{"compound": "ordered W₀.₅Mo₀.₅N", "space_group": "P6₃/mmc", "method": "SCAN", "density of states within about 0.4 eV of the Fermi level [states/eV per atom]": 0.325}
{"compound": "Na4Tl2CSe", "space_group": "R-3m", "method": "MACE-MPA-0 (machine-learned potential)", "lowest optical phonon at the zone centre (negative if imaginary) [cm⁻¹]": -55.17}